DFT results

Within DFT-HSE06, C₄CaFe₃O₁₂ (No. 146) is found to have a calculated smallest direct gap of 3.81 eV. thallium chromium uranium sulfide (Tl₂CrUS₄) (No. 10) was studied in DFT-r2SCAN, where its local magnetic moment on Cr equals 3.28 Bohr magnetons and its local magnetic moment on U equals 2.09 Bohr magnetons. Within DFT-r2SCAN, intermetallic SrNi₂Sn₂ (No. 129) is found to have an intraband plasma frequency of 4.41 eV, a square root of the mean-square Fermi velocity of 5.33 ×10⁵ m/s, a ρλ of 13.8 ×10⁻¹⁶ Ω m², a lowest Drude plasma frequency of 3.17 eV, a max. plasma freq. of 4.91 eV and a resistivity–mean free path product along the best axis of 10.8 ×10⁻¹⁶ Ω m². HfFe6Ge6-type LuSn₆V₆ was studied in DFT-r2SCAN, where its color coordinate L* equals 73, its a* value equals 1, its b* (CIELAB color) equals 3 and its chroma in the CIE L*a*b* colour space equals 3. Within DFT-r2SCAN, zirconium cobalt germanide (Zr₃Co₆Ge₂) (No. 229) is found to have a Co NQCC (absolute value) of 17.8 MHz, a position of the highest-frequency peak in the cobalt NQR spectrum of 3.55 MHz, a principal EFG component V_zz at the Ge site of 8.23 ×10²¹ V/m², an EFG asymmetry parameter η at the Ge site of 0.00, a Ge NQCC (absolute value) of 39.0 MHz and a position of the highest-frequency peak in the germanium NQR spectrum of 6.50 MHz. Within r2SCAN+U, trirutile cobalt antimonate is found to have a shear modulus of 98.4 GPa, a modulus of elasticity of 254 GPa, a Poisson coefficient of 0.29, a density of 6.50 g cm⁻³, a bulk modulus (K) of 196 GPa and a universal anisotropy of 1.3. Within DFT-r2SCAN, HgK₂N₂O₆ (No. 12) is found to have an E_f of -0.90 eV per atom. Within DFT-r2SCAN, intermetallic Ca₄Zn₃Ga₅ (No. 6) is found to have a Zn 3d PDOS per atom integrated over occupied states of 10, an occupied Zn 3d band centre relative to E_F of -7.36 eV, a Ga 4s PDOS per atom integrated over occupied states of 1.4, an occupied Ga 4s band centre relative to E_F of -6.33 eV, a Ga 4p PDOS per atom integrated over occupied states of 3.1 and an occupied Ga 4p band centre relative to E_F of -2.23 eV. Ca₃F₃N (No. 221) was studied in DFT-r2SCAN, where its Pugh's ratio B/G equals 1.43, its longitudinal wave speed c_L equals 7.38 km/s, its sound velocity v_T (shear mode) equals 4.44 km/s, its Debye-averaged speed of sound equals 4.91 km/s, its Debye temperature (Θ_D) equals 585 K and its κ_ph,min equals 1.4 W/(m·K). Within DFT-r2SCAN, Au₂In₃PtScY₂ (No. 38) is found to have a DOS at the Fermi level (SOC included) of 0.45 per eV per atom. Within DFT-HSE06, indium(III) chloride (InCl₃) (No. 148) is found to have a calculated smallest direct gap of 5.05 eV and a calculated E_g^SOC of 5.03 eV. intermetallic PdGa₂Al (No. 63) was studied in DFT-r2SCAN, where its electronic density of states at the Fermi level N(E_F) equals 0.22 per eV per atom.